First-principles data

A surface Ir atom (bonded to 9 Ir, and to Ta of the adsorbate; 1.2 Å below the adsorbate-free surface's top heavy atom) beside reacted TaCl5 (split into Cl4Ta (on Ir and O) and Cl (on Ir)) on Ir(111), with a quarter layer of O in fcc hollows (2×2) (coverage 0.98 per nm²) was studied in RPBE ΔSCF on r2SCAN+rVV10 geometries (remark: its lab check passed, but had no case like this; other products may be lower), where its core-level Ir 4f7/2 binding energy (from the Fermi level, calibrated to one measured line) equals 60.49 eV and its core-level Ir 4f7/2 binding-energy shift (relative to the substrate's own line) equals -0.32 eV.